## cubic CsGeCl3 (space group Pm-3m, No. 221)
an independent-particle absorption spectrum (r2SCAN+rVV10, shifted to HSE06's gap) results
maximum theoretical power conversion efficiency (PCE) of a solar absorber layer 100 nm thick: 21.9 %
birefringence (λ = 589 nm): 0.000
real refractive index (589 nm): 2.59
calculated offset of the absorption edge above Eg: 0.02 eV